Simulation summary

(11-26) Hg5Te4S surface (R3m) by r²SCAN+rVV10 → surface energy 0.3 J/m²
(131) Ni3Co2Th surface (Cmmm) by DFT-r2SCAN → surface energy 2.0 J/m²
(100) BiHgSb surface (C2/m) by r²SCAN+rVV10 → surface energy 0.4 J/m²
(110) D03 GaFe3 surface (Fm-3m) by DFT-r2SCAN → surface energy 1.9 J/m²
(100) PaLi3O4 surface (I4/mmm) by DFT-r2SCAN → surface energy 0.8 J/m²
Cu2Ga2Te3Se (C2), (001) surface by r²SCAN+rVV10 → surface energy 0.6 J/m²
(112) GaNi3Sc3 surface (Cmcm), treated as non-magnetic by DFT-r2SCAN → surface energy 1.6 J/m²
(111) Al2Fe6B surface (Fm-3m) by DFT-r2SCAN → surface energy 2.0 J/m²
(0001) InMg3 surface (P63/mmc) by DFT (LDA) → surface energy 0.6 J/m²
(211) VFe2Si surface (Fm-3m) by DFT-r2SCAN → surface energy 2.7 J/m²
(10-10) rhombohedral AlF3 surface by DFT-r2SCAN → surface energy 1.1 J/m²
C12TeF10 (P21), (10-1) surface by r²SCAN+D4 → surface energy 0.1 J/m²
(110) BeSiAsP surface (Cc) by DFT-r2SCAN → surface energy 1.2 J/m²
LiPH2Se2 (C2/m), (11-2) surface by DFT-r2SCAN → surface energy 0.1 J/m²
(103) Sc2CaF8 surface (I-42m) by DFT-r2SCAN → surface energy 0.6 J/m²
YSb3S6 (P21/m), (10-1) surface by DFT-r2SCAN → surface energy 0.1 J/m²
(107) Ni2Fe5 surface (I4/mmm) by DFT-r2SCAN → surface energy 2.4 J/m²
(100) Ni2Mn surface (Cmmm) by DFT-r2SCAN → surface energy 2.1 J/m²
(001) CuLiO surface (I4/mmm) by DFT-r2SCAN → surface energy 0.6 J/m²
(001) CaCsPO4 surface (P21/m) by DFT-r2SCAN → surface energy 0.2 J/m²
InAsTe3 (P21/m), (001) surface by r²SCAN+rVV10 → surface energy 0.2 J/m²
(103) Fe5Mn surface (P4/mmm) by DFT-r2SCAN → surface energy 2.4 J/m²
(310) Pt4Zn3CaO12 surface (Im-3) by DFT-r2SCAN (remark: may be polar) → surface energy 1.4 J/m²
BaCa2MgSi2O8 (P-3), (11-20) surface by DFT-r2SCAN → surface energy 1.1 J/m²